Computed values

ordered Hf0.5Zr0.5Se1.5Te0.5, freestanding sheet | r2SCAN meta-GGA | ionisation energy: 5.08 eV
LiCd (space group No. 227), keeping the LiAl lattice | WC | N(E) within ~0.2 eV of E_F: 0.295 states/eV per atom | average band velocity magnitude at E_F: 11.07 10⁵ m/s
Ge2As2Te5 (space group No. 164), (0001) plane strained biaxially by -1.6% | rev-vdW-DF2 | atomic volume: 27.2 Å³/atom
Sn2HfGeN4 (space group No. 8), under uniaxial strain of +2.25% in the [100] direction, other dimensions fixed | HSE06@PBE | calculated electronic band gap: 2.00 eV
TiVSi4 (space group No. 22) | DFT (PBE) | formation energy per atom: -0.51 eV/atom
Ir2Cu3Al3 (space group No. 187), under an applied pressure of 4 GPa | DFT (PBE) | N(E) within ~0.2 eV of E_F: 0.405 states/eV per atom
InSe, freestanding sheet, uniaxially strained in-plane by +1.2%, normal to a shortest lattice vector | DFT (PBE) (remark: doubtful) | hole effective mass (harmonic mean over directions): 3.350 m₀
Pb4Sn3Se7 (space group No. 166), ordered, space group R-3m, 29% unlike pairs | r2SCAN meta-GGA | calculated electronic band gap: 0.00 eV